When hexagonal WAsBr in P$\bar{6}$m2 is calculated with DFT (PBEsol) (remark: doubtful: it includes the strain energy of another functional's geometry), the energy relative to the P63mc order is 156.9 meV/atom. We ran r2SCAN meta-GGA on TiCrAlC in P-3m1 (P3m1 order with 17% unlike pairs) (remark: doubtful: it includes the strain energy of another functional's geometry) and found that its energy relative to the P63mc order is 29.12 meV/atom. When trigonal TaSiC$_{2}$ in P3m1 (P3m1 order with 12% unlike pairs) is calculated with RPBE (remark: doubtful: it includes the strain energy of another functional's geometry), the energy relative to the P63mc order is -131.1 meV/atom. When hexagonal HfTiSbP in P$\bar{6}$m2 (P3m1 order with 5% unlike pairs) is calculated with WC (remark: doubtful: it includes the strain energy of another functional's geometry), the energy relative to the P63mc order is 8.058 meV/atom. We ran MACE-MPA-0 (machine-learned potential) on trigonal TaGeC$_{2}$ in P3m1 (P3m1 order with 25% unlike pairs) and found that its energy relative to the P63mc order is -51.84 meV/atom. When trigonal TaSSe in P$\bar{3}$m1 (P-3m1 order with 25% unlike pairs) is calculated with SevenNet-0 (machine-learned potential) (remark: doubtful: it includes the strain energy of another functional's geometry), the energy relative to the P63mc order is 0.251 meV/atom. When HgMgSe2 in P3m1 (P3m1 order with 38% unlike pairs) is calculated with SevenNet-l3i5 (machine-learned potential), the energy relative to the P63mc order is -10.02 meV/atom. We ran rigid-ion Morse (force field) on trigonal MgZn$_{2}$O$_{3}$ in P3m1 (P3m1 order with 33% unlike pairs) and found that its energy relative to the P63mc order is 0.005 meV/atom.